Calculated properties

RPBE//r2SCAN+rVV10 run on bare hexagonal La2O3(0001), reaction La* + TaCl5(g) → [1 Ta in La's place, with 2 Cl adsorbed]* + LaCl3(g) at a top La atom (originally bonded to 6 O), 1.20 nm² cell (remark: not checked against measurements) finished: reaction energy for the conversion step = -2.81 eV